interstitial O near the a-Al2O3/a-SiO2 interface (5.6 Å from interface 1 on the a-SiO2 side, q = +1: 1 O + 1 Si neighbours, q = -2: 2 Si neighbours) was studied in TASK (remark: one site in one model; a metastable level in HSE06; not converged with the cell's size; the same calculation in HSE06 missed its lab check), where its defect level (0/-1) above E_V of a-Al2O3 equals 3.05 eV and its defect level (-1/-2) above E_V of a-Al2O3 equals 2.12 eV.